First-principles data

Q: What does r²SCAN on HSE06 geometries give for the (B_Al–Hᵢ) defect complex in aluminium nitride (AlN) (charge 0, spin 1/2, about Cs symmetry, nucleus: Al with 4 N at 1.89 to 1.93 Å, 3.13 Å from the atom with the most spin, mean of 2 alike) (remark: this charge is never the stable one; the isotropic part lacks core polarization)?
A: The isotropic ²⁷Al hyperfine coupling a is 21.1 MHz and the axial ²⁷Al hyperfine coupling b (A∥ = a + 2b) is 1.47 MHz.